{"compound": "NaCu2Ag3Cl6", "space_group": "C2, No. 5", "method": "DFT-PBEsol", "avg. distance from Cu to its 4 NNs [Å]": 2.290, "avg. distance from Na to its 4 NNs [Å]": 2.680}
{"compound": "CuAg3Ge2S4Te2", "space_group": "P1, No. 1", "method": "DFT-r2SCAN", "avg. distance from Cu to its 4 NNs [Å]": 2.380}
{"compound": "Cu2HgGeS3Te", "space_group": "Cm, No. 8", "method": "DFT-r2SCAN", "avg. distance from Cu to its 4 NNs [Å]": 2.377}